Simulation summary

- La2CuSb4 (#115), Al as a dilute alloying solute: r2SCAN+rVV10 enthalpy of solution of Al substituting for Cu -0.30 eV, solution energy of Al on the Cu site at saturation 0.08 eV, misfit volume of substitutional aluminum on the copper sublattice 8.4 Å^3